compound  symmetry  functional  remark  E_form [eV atom⁻¹]
SbGaSe2Te  Cm  HSE06+D3(BJ)  doubtful: it includes the strain energy of another functional's geometry  -0.28
Li4Pd2GaAl  P-6m2  hybrid DFT (HSE06)  doubtful: it includes the strain energy of another functional's geometry  -0.51
La2YNi9  R-3m  DFT (r2SCAN)  -  -0.30
Ti2Nb2C3  R-3m  MACE-MPA-0 (machine-learned potential)  -  -0.71
Sr2UCdO6  Fm-3m  hybrid DFT (HSE06)  -  -2.71
TiFeAs  P-62m  DFT (r2SCAN)  -  -0.55
Ru2RhNi2Pt5  R-3m  SevenNet-l3i5 (machine-learned potential)  -  0.06
HfPdPtAl  F-43m  MS-PBEl  -  -1.03